First-principles data

Within LAK on r2SCAN geometries, a Zn atom (bonded to 4 O; 2.36 Å from the defect) at interstitial H (charge -1; as a hydroxyl; nearest metals Zn at 2.4 Å, Ga at 2.4 Å, Zn at 2.7 Å, In at 3.1 Å and In at 3.3 Å) in amorphous InGaZnO4 (remark: such values missed their lab check; a learned potential made the glass; metals trap two of the electrons, and in HSE06 such forms are almost never as stable as charge +1; includes a lasting rearrangement of the glass; the sign means little, as η is near 1) is found to have a C_Q (e²qQ/h) of ⁶⁷Zn of -22.1 MHz.